First-principles data

Q: What does r²SCAN+DMFT at 600 K give for O$_7$Si$_2$V$_2$ in P$\bar{1}$ (double counting: following, kelvin: 600)?
A: The magnetic-ion contribution to the states at the poorer edge of the DMFT gap (0 if there is no gap or a wide band sets it) is 90 %.